Calculated properties

When CuGe₂P₃ (Cc) is calculated with GGA-PBEsol, the formation energy is -0.11 eV/atom.
We ran LDA on rock-salt GeSe and found that its formation energy is -0.25 eV/atom. As measured, GeSe (Pnma) has a formation enthalpy of -50.3 kJ/mol (298.15 K, fluorine combustion calorimetry).
When ZrInAl₂ (P4/mmm) is calculated with vdW-DF2, the formation energy is -0.19 eV/atom.
We ran GGA-PBEsol on Hf₅Ta (P6̄2m) and found that its formation energy is 0.09 eV/atom.
We ran r²SCAN on ScZrP₂ (P4/mmm) and found that its formation energy is -1.63 eV/atom.
We ran GGA-PBEsol on La2FeScSe6 (Fm-3m) and found that its formation energy is -1.22 eV/atom.
We ran SevenNet-0 (machine-learned potential) on Sr2Ag2SeTeF2 (Cm) and found that its formation energy is -1.98 eV/atom.
When HfSnS₄ (C2/m) is calculated with rev-vdW-DF2, the formation energy is -1.06 eV/atom.
We ran MACE-MPA-0 (machine-learned potential) on CrRu₂Pt₆ (C2/m) (remark: not the ground state) and found that its formation energy is -0.02 eV/atom.
We ran mBEEF on U₃Si₂C₂ (I4/mmm) (remark: doubtful) and found that its formation energy is -0.07 eV/atom.
When SrScAlSe₄ (P4/nbm) is calculated with GGA-PBEsol, the formation energy is -1.45 eV/atom.
We ran r²SCAN on Sr₃Bi₂ (R3̄) and found that its formation energy is -1.12 eV/atom.
We ran AM05 on W₄IrPt₃ (Fmm2) (remark: doubtful: it includes the strain energy of another functional's geometry) and found that its formation energy is -0.28 eV/atom.
When AuAlS2 (R3m) is calculated with RPA@r²SCAN, the formation energy is -0.78 eV/atom.
We ran SCAN+rVV10 on MgTaCoAu (P4mm) and found that its formation energy is -0.22 eV/atom.
We ran r²SCAN on Y5Pb2O12 (C2/m) and found that its formation energy is -2.82 eV/atom.
When Ni2PdSn2 (P3m1) is calculated with OFR2, the formation energy is -0.31 eV/atom.
When C₇H₉N (Fdd2) is calculated with rVV10, the formation energy is -0.14 eV/atom.
We ran SOGGA on AgNi6Au (P4/mmm) (remark: doubtful: it includes the strain energy of another functional's geometry) and found that its formation energy is 0.15 eV/atom.
We ran rVV10 on Al₃GaGe₄Se₄ (C2/m) and found that its formation energy is -0.46 eV/atom.
When W₃Pt (Pm3̄n) is calculated with TPSS, the formation energy is 0.01 eV/atom.
When SrCa2Al4O9 (R32) is calculated with GGA-PBEsol, the formation energy is -3.03 eV/atom.
We ran HSE on BeHgZn₂Te₂Se₂ (P1) and found that its formation energy is -0.59 eV/atom.
We ran GGA-PBEsol on WGa₈ (I4/mmm) and found that its formation energy is 0.13 eV/atom.
When Hf₆MnAsP (P6̄) (spins ferromagnetic) is calculated with GGA-PBEsol, the formation energy is -0.69 eV/atom.
We ran rSCAN on RbTl₃I₄ (Cmmm) (remark: doubtful: it includes the strain energy of another functional's geometry) and found that its formation energy is -1.09 eV/atom.
When HfZr₃Mo₂Si₄ (Imma) is calculated with HSE (remark: doubtful: it includes the strain energy of another functional's geometry), the formation energy is -0.88 eV/atom.
We ran r²SCAN on Sr₃In₃Ge₂TaO₁₄ (P321) and found that its formation energy is -2.46 eV/atom.
We ran MS1 on CuPdAu7 (P-31m) (remark: doubtful: it includes the strain energy of another functional's geometry) and found that its formation energy is -0.03 eV/atom.
We ran WC on IrB₂ (Pmmn) (remark: doubtful: it includes the strain energy of another functional's geometry) and found that its formation energy is -0.11 eV/atom.
When MgNiGa (I4mm) is calculated with r²SCAN, the formation energy is -0.27 eV/atom.
When RbKHgSb (P6̄m2) is calculated with revTPSS (remark: doubtful: it includes the strain energy of another functional's geometry), the formation energy is -0.26 eV/atom.